{"formula": "Ba2N (dibarium nitride)", "sg": "P-3m1", "xc": "r2SCAN+rVV10", "density [g/cc]": 4.62, "cohesion energy [eV atom⁻¹]": 3.72, "total DOS at the Fermi energy [per eV per atom]": 0.60}
{"formula": "SbNH3Cl5", "sg": "P1", "xc": "optB86b-vdW", "density [g/cc]": 2.48}